Li8Be4SnGe3 in P-43m by PBEsol => formation energy referenced to the F-43m phases of Li2BeSn and Li2BeGe 9.590 meV/atom
Li8Be4Sn3Ge (lithium beryllium tin germanide) in P-43m by HSE06 => formation energy referenced to the F-43m phases of Li2BeSn and Li2BeGe 8.986 meV/atom